Relaxed structures from a DFT study of these cases:
- the Cu-B pair (Cu on Mo's site and interstitial B) in Mo (Im-3m); 108-site supercell
- Cu on Mo's site in Mo (Im-3m); 108-site supercell
- interstitial B in Mo (Im-3m); 108-site supercell

They can include metastable forms, forms that only their symmetry keeps from distorting, and reference structures, such as a clean host or a free molecule. Many lattices were held, and may come from another functional. Learned potentials proposed many of the starting structures, and made any amorphous part.

A supercell with Cu in place of Mo (1 Cu and 107 Mo atoms), relaxed in r2SCAN:
108
Lattice="0 -9.4647 -9.4647 9.4647 -9.4647 0 -9.4647 -9.4647 0" pbc="T T T"
Mo -6.31 -18.929 -9.461
Mo 3.155 -18.929 -9.461
Cu -1.577 -23.662 -7.887
Mo 1.527 -23.662 -7.887
Mo -1.577 -20.558 -7.887
Mo -4.732 -20.507 -7.887
Mo 1.577 -20.507 -7.887
Mo 4.732 -20.506 -7.887
Mo -7.887 -17.352 -7.887
Mo -4.733 -17.353 -7.887
Mo -1.577 -17.366 -7.887
Mo 1.578 -17.353 -7.887
Mo 4.732 -17.352 -7.887
Mo 7.887 -17.301 -7.887
Mo -4.746 -14.197 -7.887
Mo -1.577 -14.197 -7.887
Mo 1.591 -14.197 -7.887
Mo 4.783 -14.197 -7.887
Mo -1.577 -11.028 -7.887
Mo 1.578 -11.042 -7.887
Mo 0.01 -22.074 -6.3
Mo -6.31 -18.929 -6.314
Mo -3.154 -18.931 -6.31
Mo 0 -18.931 -6.31
Mo 3.155 -18.929 -6.314
Mo -6.311 -15.774 -6.31
Mo -3.156 -15.775 -6.309
Mo 0.001 -15.775 -6.309
Mo 3.156 -15.774 -6.31
Mo 6.3 -15.785 -6.3
Mo -6.311 -12.62 -6.31
Mo -3.156 -12.619 -6.309
Mo 0.001 -12.619 -6.309
Mo 3.156 -12.62 -6.31
Mo 6.3 -12.609 -6.3
Mo -3.154 -9.463 -6.31
Mo 0 -9.463 -6.31
Mo 0.01 -6.32 -6.3
Mo 7.887 -14.197 -4.783
Mo -1.577 -20.507 -4.732
Mo 1.575 -20.509 -4.734
Mo -4.735 -17.355 -4.729
Mo -1.577 -17.353 -4.732
Mo 1.581 -17.355 -4.729
Mo 4.734 -17.35 -4.734
Mo -7.887 -14.197 -4.732
Mo -4.733 -14.197 -4.732
Mo -1.577 -14.197 -4.719
Mo 1.578 -14.197 -4.732
Mo 4.732 -14.197 -4.732
Mo -4.735 -11.039 -4.729
Mo -1.577 -11.042 -4.732
Mo 1.581 -11.039 -4.729
Mo 4.734 -11.044 -4.734
Mo -1.577 -7.887 -4.732
Mo 1.575 -7.885 -4.734
Mo -3.151 -18.929 -3.155
Mo -0.004 -18.929 -3.155
Mo -6.31 -15.77 -3.155
Mo -3.154 -15.774 -3.154
Mo 0 -15.774 -3.154
Mo 3.155 -15.77 -3.155
Mo -6.31 -12.624 -3.155
Mo -3.154 -12.62 -3.154
Mo 0 -12.62 -3.154
Mo 3.155 -12.624 -3.155
Mo 6.31 -12.62 -3.156
Mo -6.31 -9.465 -3.155
Mo -3.151 -9.465 -3.155
Mo -0.004 -9.465 -3.155
Mo 3.155 -9.465 -3.155
Mo -3.154 -6.309 -3.156
Mo 0 -6.309 -3.156
Mo 0 -3.155 -3.156
Mo -1.577 -17.352 -1.577
Mo 1.575 -17.35 -1.575
Mo -4.732 -14.197 -1.577
Mo 1.577 -14.197 -1.577
Mo 4.732 -14.197 -1.578
Mo -7.884 -11.039 -1.581
Mo -4.73 -11.044 -1.575
Mo -1.577 -11.042 -1.577
Mo 1.575 -11.044 -1.575
Mo 4.729 -11.039 -1.581
Mo 7.887 -11.042 -1.578
Mo -4.735 -7.89 -1.581
Mo -1.577 -7.888 -1.578
Mo 1.581 -7.89 -1.581
Mo 4.734 -7.885 -1.575
Mo -1.577 -4.732 -1.591
Mo 1.578 -4.732 -1.578
Mo -1.577 -14.197 -1.527
Mo 0.01 -15.785 -0.01
Mo -3.165 -12.609 -0.01
Mo 0.01 -12.609 -0.01
Mo 3.154 -12.62 0
Mo 6.309 -12.619 -0.001
Mo -3.154 -9.466 0
Mo 0 -9.466 0
Mo 6.31 -9.463 0
Mo -6.311 -6.309 0
Mo -3.156 -6.311 -0.001
Mo 0.001 -6.311 -0.001
Mo 3.156 -6.309 0
Mo 6.3 -6.32 -0.01
Mo 0.001 -3.154 -0.001
Mo 3.156 -3.155 0
Mo 0 0.001 0

A supercell with Cu in place of Mo and interstitial B (1 B, 1 Cu and 107 Mo atoms), relaxed in r2SCAN:
109
Lattice="0 -9.4647 -9.4647 9.4647 -9.4647 0 -9.4647 -9.4647 0" pbc="T T T"
Mo 3.138 -25.235 -9.463
Mo -3.154 -18.912 -9.464
Mo -0.001 -18.912 -9.464
Mo 3.172 -15.77 -9.463
Mo -0.03 -25.244 -9.435
Mo 6.34 -15.78 -9.435
B -1.577 -25.059 -7.887
Mo 1.546 -23.633 -7.887
Cu -1.577 -23.188 -7.887
Mo -4.739 -20.491 -7.887
Mo -1.577 -20.5 -7.887
Mo 1.584 -20.491 -7.887
Mo 4.73 -20.522 -7.887
Mo 7.887 -17.683 -7.887
Mo -7.894 -17.366 -7.887
Mo -1.577 -17.352 -7.887
Mo 4.739 -17.366 -7.887
Mo -4.737 -17.346 -7.887
Mo 1.582 -17.346 -7.887
Mo -4.748 -14.203 -7.887
Mo -1.577 -14.218 -7.887
Mo 1.593 -14.203 -7.887
Mo 4.764 -14.168 -7.887
Mo -1.577 -11.118 -7.887
Mo 1.58 -11.057 -7.887
Mo 0.048 -22.031 -6.261
Mo -6.305 -18.924 -6.31
Mo -3.154 -18.912 -6.311
Mo -0.001 -18.912 -6.311
Mo 3.15 -18.924 -6.31
Mo -6.326 -15.77 -6.311
Mo -3.161 -15.773 -6.304
Mo 0.006 -15.773 -6.304
Mo 3.172 -15.77 -6.311
Mo 6.34 -15.78 -6.34
Mo 9.435 -15.78 -6.34
Mo -6.304 -12.62 -6.309
Mo -3.156 -12.637 -6.309
Mo 0.001 -12.637 -6.309
Mo 3.149 -12.62 -6.309
Mo 6.261 -12.566 -6.261
Mo -3.182 -9.506 -6.282
Mo 0.027 -9.506 -6.282
Mo 7.887 -14.168 -4.764
Mo -1.577 -20.491 -4.726
Mo 1.58 -20.489 -4.729
Mo -4.736 -17.346 -4.729
Mo -1.577 -17.346 -4.727
Mo 1.581 -17.346 -4.729
Mo 4.73 -17.343 -4.73
Mo -7.885 -14.18 -4.731
Mo -4.735 -14.199 -4.73
Mo -1.577 -14.203 -4.717
Mo 1.58 -14.199 -4.73
Mo 4.731 -14.18 -4.731
Mo -1.577 -11.057 -4.73
Mo -4.741 -11.043 -4.723
Mo 1.587 -11.043 -4.723
Mo 4.729 -11.024 -4.729
Mo -1.577 -7.901 -4.739
Mo 1.58 -7.878 -4.73
Mo -3.154 -18.924 -3.159
Mo -0.001 -18.924 -3.159
Mo 3.155 -18.919 -3.155
Mo -6.31 -15.761 -3.155
Mo 3.155 -15.761 -3.155
Mo 6.311 -15.77 -3.172
Mo -6.31 -12.615 -3.155
Mo -3.156 -12.62 -3.16
Mo 0.001 -12.62 -3.16
Mo 3.155 -12.615 -3.155
Mo -3.154 -9.46 -3.15
Mo -0.001 -9.46 -3.15
Mo 3.155 -9.454 -3.155
Mo -0.001 -6.306 -3.172
Mo -3.153 -15.77 -3.138
Mo -0.001 -15.77 -3.138
Mo 6.309 -12.62 -3.149
Mo 0.001 -3.155 -3.149
Mo -1.577 -17.366 -1.571
Mo 1.58 -17.343 -1.58
Mo -4.734 -14.18 -1.579
Mo 1.579 -14.18 -1.579
Mo 4.73 -14.199 -1.58
Mo 7.887 -11.057 -1.58
Mo -7.878 -11.043 -1.587
Mo -4.735 -11.024 -1.58
Mo -1.577 -11.027 -1.584
Mo 1.58 -11.024 -1.58
Mo 4.723 -11.043 -1.587
Mo -4.736 -7.881 -1.581
Mo -1.577 -7.881 -1.582
Mo 1.581 -7.881 -1.581
Mo 4.73 -7.878 -1.58
Mo -1.577 -4.739 -1.593
Mo 1.58 -4.735 -1.58
Mo -1.577 -14.168 -1.546
Mo -3.203 -12.566 -0.048
Mo 0.048 -12.566 -0.048
Mo 3.16 -12.62 -0.001
Mo -9.437 -9.506 -0.027
Mo -6.305 -9.46 0.001
Mo 3.15 -9.46 0.001
Mo 6.282 -9.506 -0.027
Mo -3.161 -6.308 -0.006
Mo 0.006 -6.308 -0.006
Mo -3.156 -3.172 -0.001
Mo 0.001 -3.172 -0.001
Mo 3.149 -3.155 -0.001

A supercell with Cu in place of Mo and interstitial B (1 B, 1 Cu and 107 Mo atoms), relaxed in r2SCAN:
109
Lattice="0 -9.4647 -9.4647 9.4647 -9.4647 0 -9.4647 -9.4647 0" pbc="T T T"
Mo 3.142 -25.237 -9.454
Mo 3.149 -22.079 -9.457
Mo 6.309 -22.073 -9.454
Mo -6.312 -18.932 -9.455
Mo -3.153 -18.942 -9.454
Mo 0.005 -18.935 -9.457
Mo 3.159 -18.925 -9.462
Mo 0.011 -15.776 -9.454
Mo 0.002 -12.618 -9.459
Mo -3.156 -15.775 -9.438
Mo 1.514 -23.666 -7.887
Cu -1.533 -23.618 -7.887
Mo -1.582 -20.57 -7.887
Mo -4.729 -20.524 -7.887
Mo 1.578 -20.506 -7.887
Mo 4.737 -20.479 -7.887
Mo -4.738 -17.357 -7.887
Mo -1.567 -17.371 -7.887
Mo -7.904 -17.349 -7.887
Mo 1.605 -17.347 -7.887
Mo 4.774 -17.31 -7.887
Mo 7.886 -17.297 -7.887
B 6.482 -15.602 -7.887
Mo -4.751 -14.187 -7.887
Mo -1.572 -14.192 -7.887
Mo 1.605 -14.196 -7.887
Mo 4.788 -14.198 -7.887
Mo -1.577 -11.015 -7.887
Mo 1.579 -11.04 -7.887
Mo 0.007 -22.077 -6.293
Mo 3.149 -22.079 -6.317
Mo -6.312 -18.932 -6.32
Mo -3.153 -18.942 -6.321
Mo 0.005 -18.935 -6.317
Mo 3.159 -18.925 -6.313
Mo -6.322 -15.772 -6.321
Mo -3.156 -15.775 -6.337
Mo 0.011 -15.776 -6.32
Mo 3.167 -15.773 -6.29
Mo -3.156 -12.608 -6.32
Mo 0.002 -12.618 -6.315
Mo 3.147 -12.615 -6.306
Mo 6.296 -12.624 -6.27
Mo -3.153 -9.453 -6.29
Mo 0.004 -9.473 -6.306
Mo -0.005 -6.323 -6.27
Mo 6.285 -15.799 -5.919
Mo -4.738 -17.358 -4.759
Mo -1.572 -17.357 -4.76
Mo -4.738 -14.191 -4.76
Mo -1.575 -14.195 -4.753
Mo -1.573 -20.506 -4.733
Mo 1.578 -20.506 -4.734
Mo 1.578 -17.358 -4.732
Mo 4.698 -17.387 -4.67
Mo -7.886 -14.193 -4.733
Mo 1.576 -14.194 -4.736
Mo 4.698 -14.159 -4.67
Mo 7.915 -14.169 -4.697
Mo -4.738 -11.041 -4.732
Mo -1.575 -11.043 -4.736
Mo 1.583 -11.037 -4.732
Mo 4.736 -11.041 -4.74
Mo -1.539 -7.921 -4.67
Mo 1.578 -7.883 -4.74
Mo -3.16 -15.779 -3.261
Mo -3.151 -18.939 -3.179
Mo 0.004 -18.939 -3.168
Mo -6.319 -15.771 -3.179
Mo 0.005 -15.775 -3.183
Mo -6.32 -12.616 -3.168
Mo -3.156 -12.615 -3.183
Mo 0.004 -12.616 -3.17
Mo 3.148 -9.471 -3.165
Mo 3.145 -15.771 -3.13
Mo 3.145 -12.616 -3.141
Mo 6.309 -12.615 -3.127
Mo -6.317 -9.471 -3.144
Mo -3.151 -9.474 -3.13
Mo 0.004 -9.475 -3.141
Mo 0.005 -6.311 -3.127
Mo 0.004 -3.151 -3.14
Mo -3.16 -6.315 -3.049
Mo -1.539 -17.386 -1.64
Mo 1.578 -17.348 -1.57
Mo -4.767 -14.159 -1.64
Mo -1.55 -14.169 -1.613
Mo 1.578 -14.193 -1.577
Mo -7.882 -11.037 -1.578
Mo -4.728 -11.041 -1.57
Mo -1.573 -11.041 -1.577
Mo 1.578 -11.042 -1.576
Mo 4.727 -11.041 -1.577
Mo 7.89 -11.043 -1.574
Mo -4.738 -7.893 -1.55
Mo 1.578 -7.893 -1.577
Mo 4.698 -7.922 -1.64
Mo -1.575 -4.73 -1.557
Mo 1.576 -4.73 -1.574
Mo 4.727 -14.191 -1.549
Mo -1.572 -7.893 -1.549
Mo -3.18 -15.799 -0.39
Mo -0.005 -15.788 -0.04
Mo -3.168 -12.624 -0.04
Mo 0.007 -12.612 -0.017
Mo 6.311 -9.453 -0.02
Mo 3.167 -6.308 -0.02
Mo 3.147 -3.151 -0.004
Mo 0.004 -0.008 -0.004

A supercell with Cu in place of Mo and interstitial B (1 B, 1 Cu and 107 Mo atoms), relaxed in r2SCAN:
109
Lattice="0 -9.4647 -9.4647 9.4647 -9.4647 0 -9.4647 -9.4647 0" pbc="T T T"
Mo 3.155 -22.086 -9.461
Mo -6.306 -18.931 -9.458
Mo 3.152 -18.931 -9.458
Mo -6.308 -15.773 -9.461
Mo 3.153 -15.773 -9.461
Mo -3.157 -12.621 -9.461
Mo 0.002 -12.621 -9.461
Mo 3.155 -12.621 -9.461
Mo -3.158 -18.935 -9.437
Mo 0.003 -18.935 -9.437
Mo -3.16 -15.771 -9.437
Mo 0.005 -15.771 -9.437
Mo 7.887 -17.314 -8.313
Cu -1.577 -23.676 -7.913
Mo 1.527 -23.657 -7.888
Mo -1.577 -20.565 -7.878
Mo -4.735 -20.51 -7.883
Mo 1.58 -20.51 -7.883
Mo 4.73 -20.508 -7.892
Mo -7.896 -17.35 -7.912
Mo -4.744 -17.353 -7.879
Mo -1.577 -17.364 -7.861
Mo 1.589 -17.353 -7.879
Mo 4.741 -17.35 -7.912
Mo -4.75 -14.194 -7.88
Mo -1.577 -14.188 -7.878
Mo 1.595 -14.194 -7.88
Mo 4.783 -14.192 -7.888
Mo -1.577 -11.032 -7.911
Mo 1.58 -11.044 -7.892
Mo 0.006 -22.092 -6.295
Mo -3.162 -18.937 -6.311
Mo 0.007 -18.937 -6.311
Mo 3.171 -18.926 -6.314
B 7.887 -17.343 -6.331
Mo -6.327 -15.776 -6.31
Mo -3.162 -15.768 -6.311
Mo 0.007 -15.768 -6.311
Mo 3.172 -15.776 -6.31
Mo 6.31 -15.811 -6.287
Mo -6.311 -12.619 -6.31
Mo -3.153 -12.602 -6.309
Mo -0.001 -12.602 -6.309
Mo 3.156 -12.619 -6.31
Mo 6.304 -12.628 -6.295
Mo 3.139 -9.461 -6.314
Mo -3.135 -9.446 -6.307
Mo -0.019 -9.446 -6.307
Mo -0.001 -6.346 -6.287
Mo -1.577 -17.351 -4.762
Mo -1.577 -20.514 -4.742
Mo 1.578 -20.511 -4.742
Mo -4.745 -17.355 -4.741
Mo 1.591 -17.355 -4.741
Mo 4.742 -17.346 -4.714
Mo -7.888 -14.192 -4.728
Mo -4.738 -14.192 -4.74
Mo -1.577 -14.189 -4.73
Mo 1.583 -14.192 -4.74
Mo 4.733 -14.192 -4.728
Mo 7.887 -14.198 -4.749
Mo -4.739 -11.04 -4.727
Mo -1.577 -11.036 -4.709
Mo 1.584 -11.04 -4.727
Mo 4.731 -11.046 -4.742
Mo 1.568 -7.882 -4.714
Mo -1.577 -7.883 -4.338
Mo -3.155 -18.934 -3.183
Mo 0.001 -18.934 -3.183
Mo 3.152 -18.931 -3.158
Mo -6.307 -15.769 -3.158
Mo -3.158 -15.771 -3.183
Mo 0.003 -15.771 -3.183
Mo 3.152 -15.769 -3.158
Mo -9.463 -12.618 -3.155
Mo -6.31 -12.622 -3.156
Mo -3.156 -12.624 -3.158
Mo 0.002 -12.624 -3.158
Mo 3.155 -12.622 -3.156
Mo 6.308 -12.618 -3.155
Mo 3.157 -9.466 -3.158
Mo 6.277 -15.741 -3.092
Mo -3.185 -9.501 -3.092
Mo 0.03 -9.501 -3.092
Mo 0.033 -6.276 -3.092
Mo -1.577 -17.351 -1.694
Mo 1.585 -17.352 -1.602
Mo -4.739 -14.191 -1.59
Mo -1.577 -14.19 -1.552
Mo 1.584 -14.191 -1.59
Mo 4.724 -14.19 -1.565
Mo -4.738 -11.051 -1.566
Mo -1.577 -11.052 -1.554
Mo 1.583 -11.051 -1.566
Mo -7.875 -11.046 -1.593
Mo 4.721 -11.046 -1.593
Mo 7.887 -11.048 -1.6
Mo -4.742 -7.892 -1.557
Mo 1.587 -7.892 -1.557
Mo 4.725 -7.887 -1.602
Mo -1.577 -4.726 -1.564
Mo 1.586 -4.725 -1.565
Mo -1.577 -7.888 -1.47
Mo -3.204 -15.745 -0.076
Mo 0.049 -15.745 -0.076
Mo -9.431 -9.496 -0.059
Mo 6.276 -9.496 -0.059
Mo -3.168 -12.609 -0.007
Mo 0.013 -12.609 -0.007
